Simulation summary

formula & case & functional & remark & reverse activation barrier from the separately adsorbed products [eV] \\
\hline
CHC* dissociation into CH* and C* on Mo(110) with 6.2 preadsorbed O atoms per nm² & surface cell area 1.12 nm² & optB88-vdW//rev-vdW-DF2 & the same calculation in rev-vdW-DF2 missed its lab check on clean surfaces' barriers; the layer rearranges into a higher form than its reference, and a lower one may exist & 1.63 \\